Ta8Mo (space group I4/mmm); DFT-r2SCAN; bulk modulus: 210 GPa